Computed values

Task: estimate the PBEsol + a Boltzmann size-effect model result for B2 AlPd (monocrystalline, zero surface specularity, mean over crystallographic orientations) (remark: not checked against measurements; its bulk resistivity comes from a calculation that missed its lab check).
Answer: thin-film resistivity at 295 K (5 nm thick) 16.1 μΩ cm, thin-film resistivity at 295 K (10 nm thick) 12.2 μΩ cm, thin-film resistivity at 295 K (20 nm thick) 9.97 μΩ cm and thin-film resistivity at 295 K (50 nm thick) 8.56 μΩ cm

Task: estimate the r2SCAN+rVV10//rev-vdW-DF2 result for CCHCHCHC dissociation into CHCHC and CHC on the Al-terminated (110) surface of γ-TiAl (remark: not checked against measurements; the slab's lower magnetic state isn't used).
Answer: reaction energy (each species adsorbed separately) 0.40 eV

Q: What does DFT (r2SCAN) give for N_O in a-InGaZnO<sub>4</sub> (charge 0, with N bonded to Ga at 1.90 Å, Zn at 1.91 Å, In at 2.12 Å) (remark: a learned potential made the glass)?
A: The Bader charge of that N is -1.13 e.

Task: estimate the DFT (r2SCAN) result for CLu<sub>3</sub>Tl (Pm-3m) (crystal structure from r2SCAN) (remark: its Fermi surface is small, so slight doping could change this greatly).
Answer: mean Fermi velocity 3.85 ×10⁵ m/s

Q: What does RPBE on r2SCAN geometries give for an Ta atom inserted into amorphous Ta<sub>2</sub>N (starting positions at the largest voids, after relaxation, mean over sites) (remark: not checked against measurements; a learned potential made the glass; the glass settled further at some sites)?
A: The solution energy (against bulk Ta) is 0.22 eV.

Task: estimate the rev-vdW-DF2//r2SCAN+rVV10 result for the removal of one surface atom as H2O(g) on (111)-oriented bixbyite In<sub>2</sub>O<sub>3</sub> fluorinated to 3.4 bridging F per nm² and then covered with 1.1 adsorbed HF per nm² (surface unit cell of 1.78 nm²) (remark: not checked against measurements; a rebuilt layer, which a real surface needn't reach; an upper bound).
Answer: removal energy (at the easiest site found, with any ligands taken from the surface) 1.23 eV

Q: What does rev-vdW-DF2 give for the surface reaction SiC(a) → C(a) + Si(a) on the Mo(321) facet (remark: not checked against measurements)?
A: The reaction energy (each species adsorbed separately) is 0.04 eV.

Task: estimate the r2SCAN + a Boltzmann size-effect model result for Mo<sub>2</sub>Zr Laves phase (monocrystalline with (001) top facet, current flow in the plane of that facet and normal to [110], zero surface specularity) (remark: not checked against measurements; its bulk resistivity comes from a calculation that missed its lab check).
Answer: thin-film resistivity at 295 K (5 nm thick) 24.1 μΩ cm, thin-film resistivity at 295 K (10 nm thick) 18.8 μΩ cm and thin-film resistivity at 295 K (20 nm thick) 15.8 μΩ cm

Task: estimate the PBE0-D3(BJ)//ωB97X-D3(BJ) result for gaseous CH2(SiCl3)2 (name: bis(trichlorosilyl)methane).
Answer: vertical ionization energy 10.85 eV and adiabatic ionization energy 10.37 eV

Task: estimate the DFT (r2SCAN) result for the point defect O<sub>As</sub> in CuAu-I ordered As<sub>2</sub>GaIn (In and Ga in alternate (001) planes (the real alloy is mostly random), charge +1, Cs symmetry, local vibrational mode: the 2nd highest of 2).
Answer: share of the mode's kinetic energy (on the defect's O) 0.94 and angle of the motion from the c axis (for the defect's O) 90 degrees

Task: estimate the DFT (r2SCAN) result for a random wurtzite Ga0.833Al0.167N alloy.
Answer: mean Bader charge of Ga 1.67 e, mean Bader charge of Al 2.50 e and mean Bader charge of N -1.81 e

Q: What does ωB97M-V//ωB97X-D3(BJ) give for gaseous SiHFClI (name: chlorofluoroiodosilane)?
A: The I 5p share of the orbital emptied by vertical ionization is 92 %, the Cl 3p share of the orbital emptied by vertical ionization is 5 % and the root-mean-square radius of the orbital emptied by vertical ionization is 1.6 Å.

Task: estimate the r2SCAN+rVV10 result for Ti(OiPr)4 adsorbed on bare bixbyite Y2O3(111) (molecular adsorbate, areal density 0.52 nm⁻²) (remark: not checked against measurements).
Answer: adsorption energy (negative if bound) -3.75 eV

Task: estimate the PBEsol + Boltzmann transport with a constant mean free path result for Ge<sub>6</sub>Ru<sub>7</sub>Sc<sub>4</sub> (Im-3m) (crystal structure from r2SCAN) (remark: not checked against measurements).
Answer: transverse orbital magnetoresistance Δρ/ρ (averaged over three axes, with field times mean free path at 100 T nm) 4.7 %, transverse orbital magnetoresistance Δρ/ρ (averaged over three axes, with field times mean free path at 1000 T nm) 90 %, longitudinal orbital magnetoresistance Δρ/ρ (averaged over three axes, with field times mean free path at 100 T nm) 2.7 % and longitudinal orbital magnetoresistance Δρ/ρ (averaged over three axes, with field times mean free path at 1000 T nm) 27 %

Task: estimate the r2SCAN+rVV10//rev-vdW-DF2 result for the breakup of adsorbed Al(CH<sub>3</sub>CH(CH<sub>2</sub>)CH<sub>3</sub>)Br into surface-bound AlBr and CH<sub>3</sub>CH(CH<sub>2</sub>)CH<sub>3</sub> fragments on the Al/Sc-terminated (111) face of Al<sub>3</sub>Sc (remark: this method puts whole depositions too far uphill).
Answer: reaction energy (each species adsorbed separately) 0.33 eV

Q: What does r2SCAN+rVV10 with HSE06 band edges give for the point defect Cl<sub>Te</sub> in 2H-molybdenum(IV) telluride (P6<sub>3</sub>/mmc) (dopant-favourable growth limit, (Δμ_Cl, Δμ_Te) = (-1.7, -0.35) eV with respect to the elements) (remark: not checked against measurements)?
A: The formation energy with Fermi level at valence band top (charge +1) is 0.39 eV and the formation energy with Fermi level in mid gap is 0.99 eV.

Task: estimate the r2SCAN-D4//ωB97X-D3(BJ) result for the gas-phase dissociative ionization e⁻ + MoCl(OMe) → MoCl + OCH3⁺ (rearranged) + 2 e⁻ (remark: not checked against measurements).
Answer: thermochemical threshold energy at 0 K 10.90 eV

Q: What does HSE06 on r2SCAN geometries give for an O atom (bonded to 3 In and 1 Ga; 3.06 Å from the defect) at an O vacancy (charge 0; the missing O was bonded to 3 In; nearest metals In at 1.8 Å, In at 2.2 Å, In at 2.3 Å, In at 2.8 Å and Ga at 3.8 Å) in amorphous In-Ga-O with In:Ga = 3:1 (remark: such values missed their lab check; a learned potential made the glass)?
A: The quadrupole coupling C_Q of ¹⁷O is -3.06 MHz.

Q: What does hybrid DFT (HSE06) give for the F<sub>i</sub>-As<sub>Si</sub> associate in 4H-carborundum (lowest formation energy configuration for each q) (remark: not checked against measurements)?
A: The relaxation volume (charge 0) is 10.3 Å³, the slope of the formation energy with tensile biaxial strain in the (001) plane (charge 0) is -259 meV/%, the slope of the formation energy with tensile strain under uniaxial stress along [100] (charge 0, minimum over orientations) is -106 meV/% and the slope of the formation energy with tensile strain under uniaxial stress along [100] (charge 0, maximum over orientations) is -94 meV/%.

Q: What does r2SCAN+rVV10 give for a polar o-phase (Pca21) ZrO<sub>2</sub> (101) film with 8 layers of metal ions and vacuum on both sides (polar axis along c, 1 NH<sub>3</sub> adsorbed on each surface per 37 Å² cell) (remark: not checked against measurements; it may have no barrier to the lower form; only metastable)?
A: The mean cation Bader charge in cation layer 7 (counted from the polarization's positive face) is 2.68 e and the mean cation Bader charge in cation layer 8 (counted from the polarization's positive face) is 2.63 e.

Task: estimate the hybrid DFT (HSE06) result for V_O defect in the interface region of a-Al<sub>2</sub>O<sub>3</sub> on a-In<sub>3</sub>GaZn<sub>2</sub>O<sub>8</sub> (distance to interface 1 = 1.2 Å, in a-Al<sub>2</sub>O<sub>3</sub>, Al coordination number 3) (remark: one site in one model; not converged with the cell's size; a lower structure may be missing; this method missed its lab check).
Answer: effective correlation energy U (charge +1) -2.62 eV

Task: estimate the detailed balance with unit sticking on r2SCAN+rVV10//rev-vdW-DF2 result for CH<sub>3</sub>C(O)NCH<sub>2</sub>/Ru(0001) (remark: the same calculation in rev-vdW-DF2 missed its lab check on binding energies).
Answer: log10 of the desorption rate constant in s⁻¹ (200 °C) -15.0, log10 of the desorption rate constant in s⁻¹ (300 °C) -9.1 and log10 of the desorption rate constant in s⁻¹ (400 °C) -4.9

Task: estimate the r2SCAN+rVV10 result for TaCl5 adsorbed on a full inhibitor layer of butanethiol (bound by BuSH → C4H9S* + ½ H2; 6.1 per nm²), less one molecule per cell, on clean copper (111) surface (1.48 nm² surface unit cell).
Answer: shortest distance from the molecule's Cl to an inhibitor's H 2.80 Å, height of the precursor's Ta above the undisturbed layer's top heavy atom 1.6 Å and net Bader charge of the adsorbed molecule -0.31 e

Task: estimate the DFT (r2SCAN) result for Ga on Ti's site in cubic SrTiO3 (Pm-3m).
Answer: distance from the Ga atom to its nearest neighbour, O (charge +1) 1.85 Å, displacement of the Ga atom from the lattice site (charge +1) 0.23 Å, distance from the Ga atom to its nearest neighbour, O (charge -1) 1.97 Å and displacement of the Ga atom from the lattice site (charge -1) 0.00 Å